1. beta-GaS, 2D form, 1 layer: PBE+D3 (remark: doubtful) harmonic mean of the directional hole effective masses 3.210 mₑ
2. (11-20)-oriented In2GaAs2Sb surface (space group P3m1), 8.6 Å film: PBE VBM depth below vacuum 4.7 eV
3. Cd3HgZn2Se6 (space group P3m1), neutral vacancy on the Cd sublattice (V(Cd)) (site 3 of 3), 36-atom cell, from the pure elements: PBE formation enthalpy 3.1 eV
4. Li2AgP (space group P6_3/mmc): PBEsol DOS within ~0.2 eV of EF 0.071 states/eV per atom
5. PbCdSeTe (space group R3m): PBE length of lattice vector a 4.361 Å, c-axis length 21.28 Å, D_calc 7.476 g cm⁻³, mean nearest-neighbour distance 3.006 Å, shortest interatomic distance d_min 2.924 Å
6. ordered Nb0.5Ta0.5C (space group P4/mmm): AM05 DOS within ~0.2 eV of EF 0.334 states/eV per atom, average vF 8.699 10⁵ m/s
7. MoGeSi (space group I4mm): LDA DOS within ~0.2 eV of EF 0.147 states/eV per atom
8. ordered Li4Si0.5Ge0.5O4 (space group Amm2): SevenNet-0+D3(BJ) (machine-learned potential) K0 89 GPa
9. (010)-oriented BiSbSeTe2 surface (space group Cm), 8.5 Å film: LAK VBM depth below vacuum 4.8 eV
10. Ni2AuSn (space group Fm-3m): PBE K0 148 GPa
11. (001)-oriented CrCo2 surface (space group I4/mmm), 10.3 Å film: MEAM (force field) specific surface energy 1.8 J m-2
12. (100)-oriented SrSc2HfGe2 surface (space group I4mm), 8.5 Å film: LDA DOS within ~0.2 eV of EF 1.136 states/eV per atom